{"compound": "antipolar orthorhombic (Pbca) HfO2 with W on 12.5% of the cation sites and compensating vacancies on 6.25% of the cation sites", "system": "stress-free, one quasi-random Hf26W4O64 cell", "method": "PBEsol", "remark": "not checked against measurements", "shortest edge length of the pseudo-cubic unit cell [Å]": 4.958, "length of the middle pseudocubic axis [Å]": 5.043, "longest cell edge in the pseudocubic setting [Å]": 5.197}
{"compound": "HfO2 with the monoclinic P21/c structure and dual cation substitution by Y (12.5%) and Ta (12.5%)", "system": "0 GPa, Hf24Y4Ta4O64 quasirandom supercell, single configuration", "method": "LDA", "remark": "not checked against measurements", "shortest edge length of the pseudo-cubic unit cell [Å]": 5.065, "length of the middle pseudocubic axis [Å]": 5.166, "longest cell edge in the pseudocubic setting [Å]": 5.219}
{"compound": "tetragonal (P42/nmc) Hf0.5Zr0.5O2 with Mg on 6.25% of the cation sites and compensating vacancies on 3.12% of the O sites", "system": "clamped to the polar phase's (111) plane at 0% biaxial strain, in its own lowest orientation, one quasi-random Hf15Zr15Mg2O62 cell", "method": "LDA", "remark": "not checked against measurements; the tetragonal cell is distorted, and is tetragonal only on average", "shortest edge length of the pseudo-cubic unit cell [Å]": 5.013, "length of the middle pseudocubic axis [Å]": 5.039, "longest cell edge in the pseudocubic setting [Å]": 5.077}
{"compound": "antipolar orthorhombic (Pbca) Hf0.5Zr0.5O2 with Gd on 6.25% of the cation sites and compensating vacancies on 1.56% of the O sites", "system": "clamped to the polar phase's (001) plane at 0% biaxial strain, in its own lowest orientation, one quasi-random Hf15Zr15Gd2O63 cell", "method": "LDA", "remark": "not checked against measurements", "shortest edge length of the pseudo-cubic unit cell [Å]": 5.015, "length of the middle pseudocubic axis [Å]": 5.035, "longest cell edge in the pseudocubic setting [Å]": 5.213}
{"compound": "polar orthorhombic (Pca21) ZrO2 with Ca on 3.12% of the cation sites and compensating vacancies on 1.56% of the O sites", "system": "clamped to the polar phase's (111) plane at +1% biaxial strain, in its own lowest orientation, one quasi-random Zr31CaO63 cell", "method": "LDA", "remark": "not checked against measurements", "shortest edge length of the pseudo-cubic unit cell [Å]": 5.042, "length of the middle pseudocubic axis [Å]": 5.064, "longest cell edge in the pseudocubic setting [Å]": 5.235}
{"compound": "praseodymium-doped tetragonal HfO2 (space group P42/nmc) with Pr on 6.25% of its cation sites and compensating vacancies on 1.56% of its O sites", "system": "0 GPa, Hf30Pr2O63 quasirandom supercell, single configuration", "method": "r2SCAN", "remark": "not checked against measurements; the tetragonal cell is distorted, and is tetragonal only on average", "shortest edge length of the pseudo-cubic unit cell [Å]": 5.102, "length of the middle pseudocubic axis [Å]": 5.117, "longest cell edge in the pseudocubic setting [Å]": 5.225}
{"compound": "tetragonal Hf0.5Zr0.5O2 (P42/nmc) with cation sites 3.12% occupied by Si and O sites 3.12% vacant, uncompensated", "system": "0 GPa, Zr16Hf15SiO62 quasirandom supercell, single configuration", "method": "r2SCAN+rVV10", "remark": "not checked against measurements", "shortest edge length of the pseudo-cubic unit cell [Å]": 5.049, "length of the middle pseudocubic axis [Å]": 5.056, "longest cell edge in the pseudocubic setting [Å]": 5.169}
{"compound": "tetragonal HfO2 in P42/nmc with Y at 6.25% and Ce at 3.12% of the cation sites and O vacancies at 1.56% of the O sites for charge neutrality", "system": "0 GPa, Hf29Y2CeO63 quasirandom supercell, single configuration", "method": "r2SCAN", "remark": "the tetragonal cell has distorted in this method", "shortest edge length of the pseudo-cubic unit cell [Å]": 5.107, "length of the middle pseudocubic axis [Å]": 5.111, "longest cell edge in the pseudocubic setting [Å]": 5.199}